DFT results

DFT (PBEsol) predicts that Ta3TiRh4Cu16 (space group P-43m) (at 8 GPa) has a density of states within about 0.4 eV of the Fermi energy of 0.463 states/eV per atom.
HSE06 hybrid DFT predicts that Pb3GeSn2 (space group P3m1) has a density of states within about 0.4 eV of the Fermi energy of 0.171 states/eV per atom.
HSE06 hybrid DFT gives Li (space group I4/mmm, tetragonal) a density of states within about 0.4 eV of the Fermi energy of 0.403 states/eV per atom.
r²SCAN+rVV10 predicts that HfZr2TaTe8 (space group C2/m, monoclinic) has a density of states within about 0.4 eV of the Fermi energy of 0.390 states/eV per atom.
r2SCAN meta-GGA predicts that HfZr2Mg3 (space group I4/mmm, tetragonal) (-1% (110) biaxial strain) has a density of states within about 0.4 eV of the Fermi energy of 0.658 states/eV per atom, a total energy per atom referenced to zero strain of 0.776 meV per atom and a half-trace of the in-plane stress tensor (compression negative) of -0.562 GPa.
HSE06 hybrid DFT gives HfFe4Al8 (space group I4/mmm) (at 5 GPa) a density of states within about 0.4 eV of the Fermi energy of 0.300 states/eV per atom, a spin polarisation near the Fermi level of -10.53 % and a maximum atom-resolved spin moment of 2.300 Bohr magnetons.
DFT-LDA gives Ti6C5S (space group C2/m, monoclinic) (at p = 9 GPa) a density of states within about 0.4 eV of the Fermi energy of 0.302 states/eV per atom.
rev-vdW-DF2 gives NbSe3 (space group P-1, triclinic) (at the lattice parameters of NbS3) (remark: doubtful) a density of states within about 0.4 eV of the Fermi energy of 0.278 states/eV per atom.
r2SCAN meta-GGA predicts that C4N5S3 (space group P-1) (at 4.5 GPa) has a density of states within about 0.4 eV of the Fermi energy of 0.143 states/eV per atom.
DFT (PBEsol) predicts that Cu2In (space group Pnma) has a density of states within about 0.4 eV of the Fermi energy of 0.255 states/eV per atom.
MGGAC gives YPd2Bi (space group P4/mmm, tetragonal) (ordered, space group P4/mmm, 67% unlike pairs) (remark: doubtful) a density of states within about 0.4 eV of the Fermi energy of 0.479 states/eV per atom.
WC predicts that Nb2MoS8 (space group C2/m) has a density of states within about 0.4 eV of the Fermi energy of 0.529 states/eV per atom.
rev-vdW-DF2 predicts that ZrMoSe2Te2 (space group P-3m1, trigonal) has a density of states within about 0.4 eV of the Fermi energy of 0.571 states/eV per atom.
DFT (PBEsol) gives Sc6Ru4FeCo (space group P4/mmm, tetragonal) (uniaxially strained by +3% along [100]) a density of states within about 0.4 eV of the Fermi energy of 0.899 states/eV per atom, a spin polarisation near the Fermi level of -19.97 %, a maximum atom-resolved spin moment of 1.834 Bohr magnetons and a uniaxial normal stress (compression negative) of 5.050 GPa.
DFT (PBEsol) gives Co2PdNi9 (space group P4/mmm, tetragonal) a density of states within about 0.4 eV of the Fermi energy of 1.320 states/eV per atom, a spin polarisation near the Fermi level of -71.46 % and a maximum atom-resolved spin moment of 1.847 Bohr magnetons.
DFT-LDA gives CrPt9Au2 (space group P4/mmm, tetragonal) a density of states within about 0.4 eV of the Fermi energy of 1.154 states/eV per atom, a spin polarisation near the Fermi level of 18.07 % and a maximum atom-resolved spin moment of 2.151 Bohr magnetons.